Computed values

Task: estimate the LAK on r²SCAN geometries result for a Zn atom (bonded to 3 O and 1 H; to 4 O without the defect; 1.63 Å from the defect) at an O vacancy holding one H (charge -1; as H on metal; the missing O was bonded to 3 Zn; nearest metals Zn at 1.7 Å, Zn at 1.7 Å, Zn at 2.8 Å, Zn at 3.1 Å and In at 3.1 Å) in amorphous ternary oxide containing indium and zinc in a mole ratio of 1 to 2 (remark: such values missed their lab check; a learned potential made the glass; it may ionize in a larger cell; metals trap two of the electrons, and in HSE06 such forms are almost never as stable as charge +1; includes a lasting rearrangement of the glass).
Answer: ⁶⁷Zn quadrupole coupling C_Q (eQV_zz/h) 9.8 MHz